Calculated properties

[DFT-r2SCAN] orthorhombic CoMo₃ (#65): EPC constant λ = 0.423, 300 K electron mean free path = 8.067 nm